B bound to the Ti vacancy in titanium aluminum nitride (TiAlN2) (I4_1/amd) (B with 3 NN N, one host atom moved: Al_Al → Al_Ti) was studied in r²SCAN, where its Bader charge on B equals 2.17 e and its QTAIM atomic basin volume of B equals 2.2 Å^3. Within r²SCAN, the v_N-Be_B complex in BN (F-43m) (charge 0, atom: B with 3 N at 1.53 Å, 1.6 Å from the defect) (remark: the vacancy's electrons may be shared out unevenly) is found to have a QTAIM atomic charge of B in the ground state of 1.75 e and a shift in the QTAIM atomic charge of B from its value in the defect-free crystal of -0.44 e.